Relaxed structures from a DFT study of a vacancy of Sn beside an adatom of H in free-standing monolayer 1T-SnS2

They can include metastable forms and reference structures, such as a clean host or a free molecule. Learned potentials proposed many of the starting structures, and made any amorphous part.

A slab (HS72Sn35, charge +1), relaxed in r2SCAN+rVV10:
108
Lattice="21.931 0 0 -10.9655 18.9928 0 0 0 19" pbc="T T F"
S 5.615 1.144 7.474
S 12.802 13.553 7.452
S 9.169 1.072 7.616
S 12.777 1.069 7.645
S 16.382 1.079 7.636
S 19.964 1.126 7.621
S 10.951 10.521 7.617
S 14.64 10.503 7.611
S -5.475 13.706 7.59
S -1.82 13.716 7.633
S -7.34 16.899 7.572
S -3.644 16.888 7.589
S 0.006 16.892 7.635
S 3.659 16.891 7.638
S 1.697 0.851 7.722
S 0.05 4.212 7.744
S 7.303 4.245 7.656
S 10.966 4.229 7.654
S 14.62 4.23 7.67
S 18.299 4.229 7.718
S -1.816 7.385 7.689
S 1.817 7.375 7.711
S 5.464 7.364 7.686
S 9.129 7.379 7.661
S 12.793 7.372 7.652
S 16.458 7.373 7.675
S -3.648 10.542 7.65
S 0.007 10.549 7.671
S 3.654 10.553 7.669
S 7.315 10.556 7.652
S 1.836 13.719 7.651
S 5.497 13.731 7.655
S 9.176 13.789 7.655
S 7.366 16.876 7.679
S 11.063 17.05 7.731
S 3.564 4.135 7.764
Sn 3.856 0.115 8.801
Sn 12.822 15.581 8.797
Sn 7.373 0.008 9.045
Sn 18.278 0.097 9.04
Sn -7.27 12.59 9.037
Sn -5.443 15.807 9.038
S -10.318 18.633 9.036
Sn 10.986 0.011 9.108
Sn 14.616 0.028 9.108
Sn 5.491 3.21 9.121
Sn 9.15 3.179 9.108
Sn 12.802 3.174 9.129
Sn 16.465 3.181 9.141
Sn 7.311 6.339 9.143
Sn 10.969 6.328 9.128
Sn 14.631 6.323 9.14
Sn -5.464 9.462 9.119
Sn -1.822 9.485 9.139
Sn 5.472 9.502 9.131
Sn 9.132 9.48 9.115
Sn 12.798 9.468 9.092
Sn -3.632 12.645 9.093
Sn 10.948 12.608 9.057
Sn 0.012 12.658 9.12
Sn 3.655 12.667 9.126
Sn 7.297 12.659 9.108
Sn -1.804 15.821 9.086
Sn 1.838 15.834 9.105
Sn 5.473 15.853 9.109
Sn 20.154 3.05 9.185
Sn -0.031 6.325 9.192
Sn 3.635 6.347 9.176
Sn 18.289 6.3 9.164
Sn 1.824 9.496 9.153
Sn 9.085 15.837 9.21
Sn 1.729 3.239 9.39
S -7.365 14.818 10.44
S -5.563 17.954 10.437
S 3.657 1.948 10.526
S 7.292 2.083 10.541
S 12.8 11.637 10.515
S -3.672 14.785 10.541
S 11.075 14.836 10.476
S 5.512 17.956 10.545
S 10.947 2.109 10.583
S 14.605 2.117 10.597
S 18.231 2.095 10.637
S -1.839 5.268 10.631
S 5.48 5.265 10.62
S 9.131 5.272 10.596
S 12.778 5.285 10.6
S 16.423 5.283 10.628
S -3.66 8.457 10.608
S -0.002 8.464 10.628
S 3.673 8.471 10.622
S 7.311 8.456 10.597
S 10.966 8.459 10.581
S 14.609 8.462 10.587
S -5.49 11.631 10.557
S -1.831 11.624 10.585
S 1.834 11.623 10.601
S 5.496 11.619 10.59
S 9.151 11.632 10.564
S 7.302 14.749 10.616
S -0.002 14.782 10.571
S 3.664 14.785 10.581
S -1.851 17.933 10.552
S 1.828 17.938 10.575
S 0.01 2.186 10.728
S 1.863 5.37 10.718
S 9.114 17.935 10.709
H 8.214 17.383 11.548

A slab (HS72Sn35, charge +2, net moment 1 μB), relaxed in HSE06:
108
Lattice="21.9573 0 0 -10.9787 19.0156 0 0 0 19" pbc="T T F"
S 1.948 1.124 7.065
S 5.655 1.088 7.275
S 3.77 4.353 7.275
S 9.224 1.06 7.534
S 7.389 4.266 7.469
S 1.82 7.429 7.513
S 5.53 7.458 7.535
S -3.635 16.877 7.513
S -0.199 4.188 7.567
S 11.029 4.24 7.607
S -1.863 7.384 7.649
S 9.187 7.432 7.607
S 0 10.579 7.615
S 3.688 10.607 7.625
S -5.515 13.71 7.65
S -1.817 13.726 7.615
S -7.451 16.749 7.567
S 0.051 16.906 7.624
S 12.881 1.059 7.679
S 14.679 4.213 7.71
S 12.83 7.407 7.663
S 16.47 7.391 7.674
S -3.661 10.563 7.652
S 7.358 10.626 7.68
S 10.988 10.606 7.711
S 14.636 10.568 7.675
S 1.871 13.757 7.668
S 18.295 4.192 7.755
S 12.778 13.748 7.756
S 5.543 13.795 7.774
S 3.74 16.918 7.773
S 16.603 1.022 7.882
S 9.187 13.867 7.883
S 7.421 16.961 8.015
S 20.521 0.759 8.315
S 10.919 17.392 8.315
Sn 3.688 0.099 8.437
Sn 1.931 3.144 8.437
Sn 5.514 3.183 8.797
Sn 7.333 0.01 8.905
Sn 3.676 6.346 8.905
Sn 9.154 3.175 8.984
Sn 7.327 6.34 8.984
Sn 0.05 6.37 8.994
Sn 1.849 9.525 9.031
Sn -5.437 15.874 8.995
Sn -1.805 15.854 9.031
Sn 10.98 0.008 9.064
Sn 12.794 3.176 9.119
Sn 10.978 6.338 9.079
Sn 14.629 6.346 9.137
Sn -5.477 9.515 9.119
Sn -1.807 9.527 9.087
Sn 5.497 9.505 9.064
Sn 9.148 9.491 9.12
Sn 12.81 9.496 9.138
Sn -3.632 12.687 9.088
Sn 0.018 12.688 9.083
Sn 3.667 12.679 9.139
Sn 1.835 15.852 9.139
Sn 14.62 0.008 9.211
Sn 16.423 3.173 9.238
Sn -3.684 6.405 9.153
Sn -7.273 12.622 9.154
Sn 10.96 12.636 9.24
Sn 7.317 12.658 9.213
Sn -1.921 3.42 9.32
Sn -8.977 15.642 9.321
Sn 5.475 15.838 9.302
Sn 9.124 15.827 9.535
Sn 7.29 19.004 9.534
S -0.389 1.532 9.905
S -9.846 17.913 9.906
S 3.527 2.036 10.081
S 1.837 5.082 10.227
S -5.659 18.065 10.227
S 7.237 2.114 10.341
S 5.449 5.21 10.341
S 3.644 8.38 10.45
S -1.899 17.981 10.45
S 10.925 2.119 10.509
S 9.114 5.262 10.466
S 0.047 8.435 10.489
S 7.298 8.402 10.509
S -1.81 11.632 10.54
S 1.827 11.599 10.537
S -3.651 14.838 10.49
S -0.02 14.798 10.537
S 14.588 2.129 10.648
S 12.792 5.288 10.564
S 16.48 5.323 10.618
S 10.976 8.434 10.565
S -3.635 8.489 10.58
S 14.655 8.461 10.579
S -5.444 11.623 10.581
S 5.466 11.567 10.59
S 9.138 11.569 10.649
S 12.851 11.61 10.619
S 3.619 14.767 10.648
S 1.772 17.966 10.589
S -1.758 5.427 10.661
S -7.158 14.779 10.662
S 18.299 2.221 10.753
S 7.262 14.699 10.799
S 11.074 14.737 10.754
S 5.382 17.955 10.799
S 8.944 17.841 11.223
H 7.955 17.27 11.935

A slab (HS72Sn35, net moment 1 μB), relaxed in HSE06:
108
Lattice="21.9573 0 0 -10.9787 19.0156 0 0 0 19" pbc="T T F"
S 2.044 1.18 7.408
S 5.604 1.063 7.516
S 3.722 4.322 7.516
S 7.393 4.268 7.542
S 18.154 4.29 7.522
S 12.793 13.576 7.519
S 9.196 1.047 7.597
S 12.816 1.049 7.631
S -0.005 4.146 7.634
S 11.004 4.234 7.611
S 14.616 4.227 7.636
S 1.815 7.392 7.628
S 5.505 7.44 7.596
S 9.169 7.412 7.61
S 12.813 7.396 7.632
S 16.454 7.412 7.645
S 10.969 10.544 7.634
S 14.646 10.543 7.643
S 3.64 10.568 7.648
S 7.317 10.574 7.63
S -7.391 16.939 7.632
S -3.67 16.892 7.627
S -0.007 16.884 7.648
S 16.466 1.052 7.661
S -1.839 7.372 7.656
S -3.668 10.559 7.681
S -0.018 10.555 7.671
S -5.513 13.737 7.655
S -1.846 13.723 7.67
S 1.811 13.723 7.665
S 5.48 13.743 7.653
S 9.144 13.732 7.659
S 3.663 16.89 7.654
S 7.361 16.927 7.715
S 20.242 1 7.915
S 10.987 17.027 7.909
Sn 19.921 3.192 8.815
Sn 12.724 15.655 8.812
Sn 3.647 0.161 8.916
Sn 1.964 3.079 8.916
Sn 5.57 3.217 8.931
Sn 7.321 0.028 9.039
Sn 9.177 3.17 9.038
Sn 3.685 6.327 9.038
Sn 7.335 6.363 9.038
Sn 18.331 0.043 9.147
Sn 12.797 3.163 9.085
Sn 16.406 3.154 9.098
Sn 0.019 6.276 9.069
Sn 10.98 6.339 9.079
Sn 14.626 6.339 9.091
Sn 18.274 6.344 9.08
Sn -1.828 9.49 9.121
Sn 1.822 9.487 9.101
Sn 5.486 9.507 9.074
Sn 9.138 9.5 9.084
Sn 12.803 9.496 9.09
Sn 16.46 9.503 9.115
Sn 10.935 12.629 9.096
Sn -3.674 12.687 9.12
Sn -0.012 12.671 9.127
Sn 3.652 12.674 9.105
Sn 7.312 12.672 9.083
Sn 14.631 12.653 9.078
Sn 1.823 15.841 9.105
Sn -5.535 15.895 9.067
Sn -1.853 15.85 9.101
Sn 5.505 15.855 9.107
Sn 9.203 15.852 9.145
Sn -0.002 19.013 9.075
Sn 3.652 19.012 9.084
S 3.876 2.238 10.436
S -7.446 14.867 10.449
S 7.362 2.149 10.463
S 10.981 2.116 10.524
S 18.264 2.192 10.544
S -1.826 5.135 10.452
S 1.842 5.165 10.452
S 5.542 5.302 10.463
S 9.156 5.286 10.499
S 12.805 5.284 10.536
S 16.46 5.284 10.53
S -0.005 8.392 10.545
S 3.656 8.416 10.522
S 10.978 8.447 10.535
S 7.323 8.452 10.523
S 5.483 11.606 10.539
S 12.806 11.612 10.528
S 11.031 14.72 10.541
S -3.715 14.816 10.544
S -5.587 18.028 10.452
S -1.863 17.974 10.522
S 1.814 17.96 10.54
S 14.607 2.112 10.554
S -3.66 8.423 10.564
S 14.63 8.447 10.553
S -5.515 11.635 10.563
S -1.847 11.611 10.572
S 1.821 11.601 10.559
S 9.133 11.593 10.552
S -0.022 14.792 10.559
S 3.657 14.789 10.553
S 7.323 14.761 10.553
S 5.467 17.976 10.554
S 0.669 1.517 10.749
S -9.335 18.842 10.75
S 9.014 17.88 10.815
H 8.063 17.331 11.592

A slab (HS72Sn35, charge -1), relaxed in r2SCAN+rVV10:
108
Lattice="21.931 0 0 -10.9655 18.9928 0 0 0 19" pbc="T T F"
S 10.865 16.717 7.463
S 12.823 13.669 7.631
S 10.958 10.525 7.747
S 9.08 13.639 7.664
S -5.46 13.711 7.739
S 5.443 13.7 7.738
S 7.264 16.935 7.717
S -7.218 16.983 7.692
S 5.548 1.122 7.832
S 9.153 1.074 7.829
S 12.777 1.074 7.819
S 16.403 1.102 7.828
S 10.958 4.228 7.843
S 9.119 7.369 7.831
S 12.793 7.379 7.824
S -3.645 10.533 7.821
S -0.005 10.522 7.848
S 3.624 10.512 7.824
S 7.269 10.487 7.776
S 14.632 10.538 7.777
S -1.821 13.711 7.798
S 1.808 13.705 7.795
S -3.626 16.907 7.793
S -0.001 16.89 7.805
S 3.629 16.897 7.774
S 7.284 4.223 7.889
S 14.627 4.236 7.864
S -1.801 7.348 7.909
S 1.796 7.325 7.936
S 5.429 7.315 7.883
S 16.458 7.38 7.865
S 20.087 1.105 7.976
S 18.319 4.214 7.968
S 0.063 4.124 8.068
S 3.532 4.08 8.059
S 1.547 0.631 8.46
Sn 12.686 15.924 8.888
Sn 9.177 15.861 9.018
Sn 10.955 12.696 9.13
Sn 18.303 0.06 9.239
Sn 9.133 9.51 9.249
Sn 12.787 9.517 9.243
Sn 3.653 12.655 9.246
Sn 7.303 12.652 9.178
Sn 14.587 12.703 9.182
Sn -5.494 15.813 9.189
Sn 5.499 15.838 9.188
Sn 3.837 0.017 9.281
Sn 7.363 0.005 9.29
Sn 10.987 0.006 9.285
Sn 14.63 0.018 9.265
Sn 9.145 3.18 9.318
Sn 12.803 3.178 9.307
Sn 7.303 6.339 9.335
Sn 10.965 6.346 9.298
Sn 14.623 6.341 9.319
Sn -1.834 9.472 9.324
Sn 1.814 9.47 9.335
Sn 5.462 9.479 9.288
Sn 16.434 9.507 9.284
Sn -0.002 12.648 9.279
Sn -3.66 12.655 9.25
Sn -1.821 15.819 9.262
Sn 1.839 15.826 9.253
Sn 5.474 3.19 9.405
Sn 16.47 3.177 9.354
Sn 3.617 6.291 9.407
Sn 18.276 6.31 9.372
Sn 20.153 3.027 9.528
Sn -0.024 6.272 9.451
Sn 1.713 3.087 9.755
S -9.424 18.338 10.169
S 10.993 14.841 10.529
S -7.435 14.91 10.548
S 7.357 14.779 10.587
S 10.959 8.476 10.729
S -1.843 11.624 10.746
S 1.834 11.622 10.748
S 5.499 11.626 10.699
S 9.153 11.644 10.656
S -5.534 11.675 10.699
S 12.762 11.663 10.651
S -3.681 14.776 10.697
S 0.003 14.774 10.728
S 3.677 14.775 10.692
S -5.434 17.888 10.744
S -1.806 17.925 10.748
S 1.84 17.93 10.732
S 5.493 17.921 10.686
S 9.111 17.859 10.75
S 7.344 2.091 10.793
S 10.967 2.109 10.766
S 14.59 2.106 10.775
S 9.147 5.289 10.783
S 12.772 5.294 10.774
S 16.397 5.298 10.826
S -3.694 8.492 10.787
S -0.011 8.466 10.828
S 3.67 8.47 10.804
S 7.319 8.47 10.755
S 14.589 8.484 10.75
S 3.758 2.012 10.907
S 18.176 2.068 10.881
S -1.891 5.319 10.888
S 5.511 5.294 10.854
S 1.865 5.352 10.974
S -0.083 2.34 11.209
H 8.241 17.195 11.537

A slab (HS72Sn35, charge -2, net moment 1 μB), relaxed in r2SCAN+rVV10:
108
Lattice="21.931 0 0 -10.9655 18.9928 0 0 0 19" pbc="T T F"
S 1.988 1.15 7.501
S 5.533 1.053 7.642
S -0.02 4.231 7.626
S 3.676 4.266 7.649
S -7.311 16.861 7.613
S 20.073 1.034 7.711
S 9.159 1.057 7.674
S 12.786 1.059 7.679
S 16.417 1.064 7.673
S 7.326 4.231 7.672
S 10.972 4.225 7.69
S 14.623 4.225 7.696
S 18.281 4.215 7.701
S -1.823 7.393 7.678
S 1.825 7.401 7.665
S 5.493 7.403 7.679
S 9.144 7.389 7.69
S 12.799 7.388 7.697
S 16.453 7.388 7.695
S 7.309 10.542 7.679
S 10.97 10.548 7.692
S -3.65 10.553 7.684
S 0.001 10.557 7.68
S 3.655 10.555 7.679
S 14.625 10.552 7.69
S -5.475 13.715 7.668
S -1.821 13.714 7.675
S 1.827 13.716 7.677
S 5.479 13.714 7.67
S 9.129 13.684 7.668
S 12.79 13.721 7.69
S -3.643 16.873 7.655
S 0.003 16.881 7.674
S 3.651 16.881 7.671
S 7.313 16.885 7.683
S 10.931 16.868 7.705
Sn 3.522 0.031 9.038
Sn 1.786 3.033 9.048
Sn 7.277 0.009 9.121
Sn 10.958 0.005 9.14
Sn 14.627 0.012 9.132
Sn 18.328 0.047 9.105
Sn -1.754 3.052 9.143
Sn 5.448 3.146 9.104
Sn 9.125 3.162 9.144
Sn -3.631 6.302 9.149
Sn 0.011 6.274 9.129
Sn 3.646 6.298 9.13
Sn 7.301 6.322 9.146
Sn -1.822 9.481 9.146
Sn 1.826 9.477 9.14
Sn 5.483 9.487 9.145
Sn -7.324 12.695 9.14
Sn -3.666 12.674 9.141
Sn -0.003 12.66 9.144
Sn 3.66 12.662 9.138
Sn 7.325 12.661 9.13
Sn 10.978 12.688 9.149
Sn -1.846 15.835 9.133
Sn 1.83 15.832 9.136
Sn 5.505 15.84 9.127
Sn 9.204 15.848 9.099
Sn -9.198 15.944 9.129
Sn -5.526 15.864 9.116
Sn 12.799 3.167 9.153
Sn 16.478 3.163 9.156
Sn 10.967 6.331 9.157
Sn 14.633 6.329 9.16
Sn -5.477 9.499 9.151
Sn 9.142 9.499 9.152
Sn 12.798 9.506 9.157
S -5.506 17.959 10.549
S 3.674 2.117 10.573
S 7.313 2.123 10.596
S 10.967 2.115 10.612
S 14.615 2.115 10.614
S 18.251 2.109 10.639
S 0.04 2.195 10.631
S 1.837 5.245 10.56
S -1.826 5.26 10.596
S 5.497 5.27 10.6
S 9.144 5.279 10.614
S 12.794 5.279 10.623
S 16.443 5.28 10.627
S -3.654 8.439 10.612
S 0.003 8.428 10.599
S 3.66 8.437 10.601
S 7.316 8.441 10.614
S 10.969 8.44 10.621
S 14.623 8.443 10.622
S -5.486 11.611 10.606
S -1.83 11.607 10.605
S 1.831 11.606 10.603
S 5.49 11.61 10.601
S 9.14 11.6 10.61
S 12.795 11.601 10.619
S -7.324 14.783 10.583
S -3.667 14.782 10.59
S -0.001 14.777 10.599
S 3.663 14.777 10.596
S 7.328 14.772 10.578
S 10.955 14.752 10.629
S -9.047 17.929 10.618
S -1.831 17.943 10.594
S 1.832 17.942 10.6
S 5.492 17.951 10.581
S 9.089 17.908 10.733
H 8.128 17.354 11.499

A slab (HS72Sn35, charge -2, net moment 3 μB), relaxed in r2SCAN+rVV10:
108
Lattice="21.931 0 0 -10.9655 18.9928 0 0 0 19" pbc="T T F"
S 20.083 1.045 7.639
S 9.122 1.063 7.638
S 12.786 1.067 7.613
S 16.407 1.072 7.591
S 0.032 4.215 7.618
S 10.961 4.224 7.637
S 14.616 4.218 7.625
S 18.276 4.231 7.62
S -1.833 7.392 7.629
S 1.84 7.386 7.636
S 5.468 7.379 7.636
S 9.15 7.385 7.633
S 12.783 7.392 7.635
S 16.46 7.396 7.636
S -3.654 10.54 7.637
S 3.652 10.531 7.622
S 7.303 10.529 7.611
S 10.971 10.533 7.622
S -0.001 10.551 7.633
S 14.627 10.552 7.637
S -5.486 13.721 7.628
S -1.817 13.721 7.633
S 1.809 13.719 7.618
S 5.486 13.713 7.594
S 9.122 13.681 7.584
S 12.812 13.716 7.613
S -7.281 16.902 7.608
S -3.651 16.886 7.639
S -0.006 16.869 7.626
S 3.645 16.881 7.599
S 7.312 16.882 7.592
S 10.938 16.856 7.607
S 5.491 1.065 7.662
S 3.652 4.205 7.667
S 7.307 4.206 7.652
S 1.809 1.037 7.763
Sn 18.311 0.042 9.02
Sn 20.14 3.079 9.048
Sn 5.5 15.836 9.048
Sn 9.194 15.84 9.006
Sn 12.733 15.915 9.027
Sn 3.643 0.003 9.142
Sn 7.309 0 9.113
Sn 10.966 0.001 9.094
Sn 14.624 0.008 9.06
Sn 5.475 3.162 9.137
Sn 9.138 3.166 9.111
Sn 12.798 3.167 9.092
Sn 16.464 3.165 9.08
Sn -0.004 6.301 9.094
Sn 3.651 6.321 9.111
Sn 7.311 6.33 9.109
Sn 10.968 6.334 9.104
Sn 14.626 6.332 9.1
Sn 18.285 6.31 9.093
Sn -5.484 9.498 9.105
Sn -1.827 9.488 9.101
Sn 1.825 9.488 9.098
Sn 5.482 9.493 9.09
Sn 9.142 9.5 9.09
Sn 12.795 9.504 9.099
Sn -7.326 12.685 9.092
Sn -3.661 12.666 9.103
Sn -0.001 12.66 9.098
Sn 3.659 12.663 9.077
Sn 7.319 12.658 9.054
Sn 10.972 12.68 9.074
Sn -5.508 15.836 9.091
Sn -1.834 15.828 9.101
Sn 1.833 15.829 9.08
Sn 1.813 3.134 9.154
S 14.619 2.109 10.545
S -1.834 5.238 10.541
S 5.503 11.609 10.542
S 9.128 11.606 10.542
S -7.347 14.802 10.533
S 3.67 14.792 10.536
S 7.332 14.776 10.497
S 10.957 14.771 10.541
S 1.853 17.934 10.546
S 5.487 17.945 10.506
S -9.136 17.956 10.512
S 0.003 2.13 10.551
S 3.689 2.131 10.623
S 7.329 2.112 10.586
S 10.973 2.123 10.567
S 18.253 2.117 10.553
S 1.84 5.287 10.585
S 5.482 5.286 10.587
S 9.155 5.275 10.577
S 12.783 5.271 10.568
S 16.453 5.269 10.563
S -3.655 8.433 10.565
S -0.001 8.444 10.563
S 3.661 8.447 10.566
S 10.965 8.444 10.566
S 7.312 8.461 10.564
S 14.619 8.454 10.572
S -5.502 11.611 10.566
S -1.815 11.601 10.568
S 1.821 11.604 10.559
S 12.793 11.606 10.56
S -3.662 14.787 10.565
S 0.008 14.774 10.558
S -5.456 17.93 10.582
S -1.827 17.932 10.573
S 9.098 17.909 10.63
H 8.16 17.348 11.416

A slab (HS72Sn35, charge +2, net moment 1 μB), relaxed in HSE06:
108
Lattice="21.9573 0 0 -10.9787 19.0156 0 0 0 19" pbc="T T F"
S 5.571 1.153 7.393
S 12.804 13.554 7.428
S 9.178 1.063 7.541
S 7.356 4.258 7.537
S -3.685 16.916 7.55
S 12.828 1.054 7.587
S 16.504 1.051 7.646
S 11.008 4.223 7.572
S 14.665 4.21 7.609
S 18.307 4.214 7.621
S 3.679 4.252 7.55
S -1.829 7.384 7.627
S 1.826 7.396 7.623
S 5.497 7.403 7.584
S 9.163 7.381 7.577
S 12.826 7.366 7.583
S 16.485 7.372 7.605
S 7.317 10.541 7.583
S 10.971 10.506 7.565
S 14.655 10.51 7.562
S -3.666 10.56 7.602
S -0.01 10.564 7.612
S 3.651 10.564 7.601
S -5.518 13.739 7.554
S -1.849 13.738 7.589
S 1.819 13.734 7.599
S 5.488 13.735 7.595
S 9.139 13.69 7.578
S -0.006 16.901 7.584
S 3.672 16.902 7.608
S -7.413 16.981 7.565
S 20.132 1.037 7.744
S 0.031 4.211 7.657
S 7.35 16.929 7.666
S 10.974 16.91 7.736
S 1.611 0.993 7.783
Sn 3.878 0.114 8.771
Sn 12.704 15.589 8.757
Sn 7.39 0.001 8.973
Sn 5.558 3.235 8.965
Sn 9.186 3.178 9.002
Sn 12.82 3.162 9.046
Sn 10.996 6.326 9.039
Sn 7.347 6.355 9.03
Sn 5.495 9.525 9.045
Sn 9.146 9.474 9.04
Sn 12.814 9.468 9.026
Sn 16.47 9.489 9.048
Sn 7.309 12.648 9.029
Sn 10.935 12.581 9.015
Sn 14.638 12.615 8.981
Sn -3.668 12.68 9.035
Sn 3.655 12.681 9.048
Sn -5.508 15.842 8.984
Sn -1.831 15.841 9.029
Sn 1.829 15.841 9.047
Sn 9.171 15.787 9.048
Sn 0.022 19.01 9.024
Sn 16.455 3.159 9.092
Sn 20.072 3.189 9.079
Sn 1.92 3.368 9.068
Sn 14.646 6.324 9.054
Sn 18.29 6.344 9.076
Sn -0.007 6.386 9.084
Sn 3.694 6.417 9.051
Sn -1.836 9.526 9.068
Sn 1.828 9.537 9.066
Sn -0.006 12.685 9.055
Sn 5.49 15.83 9.06
Sn 3.651 19.006 9.058
Sn 7.29 19.007 9.153
S 0.336 0.448 9.322
S 3.649 2.046 10.378
S 7.297 2.099 10.416
S 12.813 11.607 10.449
S -7.438 14.876 10.356
S -5.559 18.016 10.386
S 0.122 2.11 10.531
S 10.965 2.1 10.476
S 14.627 2.096 10.52
S -1.795 5.263 10.537
S 5.49 5.264 10.471
S 9.148 5.26 10.477
S 12.813 5.267 10.499
S 16.48 5.276 10.524
S 7.316 8.432 10.496
S 10.986 8.431 10.489
S 14.642 8.442 10.497
S -3.656 8.455 10.519
S 0.001 8.471 10.529
S 3.673 8.475 10.517
S -5.513 11.648 10.478
S -1.849 11.643 10.506
S 1.824 11.634 10.512
S 5.491 11.62 10.499
S 9.139 11.578 10.493
S 11.021 14.707 10.457
S -3.713 14.822 10.466
S -0.021 14.799 10.497
S 3.656 14.785 10.506
S 7.334 14.753 10.496
S 5.454 17.938 10.545
S -1.854 17.963 10.47
S 1.814 17.952 10.499
S 18.297 2.121 10.576
S 1.874 5.342 10.556
S 9.063 17.871 10.707
H 8.184 17.394 11.607

A slab (HS72Sn35, charge +2, net moment 1 μB), relaxed in HSE06:
108
Lattice="21.9573 0 0 -10.9787 19.0156 0 0 0 19" pbc="T T F"
S 1.949 1.125 7.366
S 5.658 1.088 7.574
S 3.771 4.356 7.574
S 9.226 1.058 7.843
S 7.392 4.268 7.773
S 1.816 7.428 7.82
S 5.53 7.461 7.843
S -3.638 16.874 7.82
S -0.206 4.182 7.876
S 11.03 4.238 7.919
S 9.185 7.433 7.919
S -0.005 10.578 7.929
S 3.684 10.607 7.938
S -1.82 13.723 7.929
S -7.46 16.746 7.876
S 0.049 16.902 7.938
S 12.884 1.055 7.997
S 14.675 4.21 8.026
S -1.868 7.382 7.96
S 12.827 7.406 7.977
S 16.464 7.389 7.989
S -3.667 10.56 7.966
S 7.356 10.63 7.997
S 10.983 10.604 8.026
S 14.631 10.564 7.989
S -5.52 13.707 7.96
S 1.866 13.754 7.984
S 18.285 4.192 8.068
S 12.773 13.74 8.068
S 5.537 13.794 8.092
S 3.736 16.913 8.092
S 16.607 1.02 8.205
S 9.187 13.872 8.205
S 7.421 16.961 8.344
S 20.525 0.757 8.646
S 10.918 17.396 8.646
Sn 3.693 0.102 8.736
Sn 1.934 3.147 8.736
Sn 5.517 3.185 9.095
Sn 7.335 0.009 9.209
Sn 3.675 6.347 9.209
Sn 9.154 3.173 9.292
Sn 7.325 6.341 9.292
Sn 0.046 6.369 9.301
Sn 1.845 9.524 9.344
Sn -5.44 15.872 9.301
Sn -1.808 15.852 9.344
Sn 10.979 0.004 9.378
Sn 12.792 3.172 9.435
Sn 10.974 6.336 9.391
Sn -5.481 9.512 9.433
Sn -1.811 9.526 9.401
Sn 5.493 9.506 9.377
Sn 9.143 9.492 9.435
Sn -3.635 12.685 9.401
Sn 0.015 12.686 9.399
Sn 14.62 -0.001 9.535
Sn 14.624 6.343 9.452
Sn -3.689 6.404 9.466
Sn 12.806 9.493 9.452
Sn -7.277 12.619 9.466
Sn 3.662 12.677 9.456
Sn 7.309 12.661 9.535
Sn 1.83 15.848 9.456
Sn 16.418 3.171 9.556
Sn -1.93 3.419 9.629
Sn 10.955 12.633 9.556
Sn -8.983 15.635 9.629
Sn 5.467 15.834 9.629
Sn 9.115 15.823 9.868
Sn 7.283 18.998 9.868
S -0.369 1.541 10.218
S -9.829 17.926 10.218
S 3.531 2.039 10.379
S 1.836 5.078 10.529
S -5.663 18.066 10.529
S 7.234 2.112 10.644
S 5.446 5.209 10.644
S 10.921 2.116 10.821
S 9.109 5.259 10.776
S 0.043 8.43 10.8
S 3.64 8.376 10.759
S 7.293 8.4 10.821
S -3.656 14.838 10.8
S -1.905 17.98 10.759
S 12.788 5.286 10.878
S 16.478 5.321 10.934
S 10.971 8.432 10.878
S -3.638 8.487 10.895
S 14.651 8.459 10.894
S -5.448 11.622 10.895
S -1.815 11.629 10.854
S 1.821 11.595 10.853
S 5.458 11.561 10.907
S 12.847 11.61 10.934
S -0.027 14.795 10.853
S 1.763 17.962 10.907
S 14.587 2.126 10.966
S -1.76 5.424 10.971
S 9.135 11.569 10.966
S -7.161 14.78 10.971
S 3.608 14.76 10.969
S 18.306 2.22 11.075
S 7.248 14.688 11.122
S 11.075 14.743 11.075
S 5.366 17.948 11.122
H 9.91 18.396 11.472
S 8.748 17.727 11.634
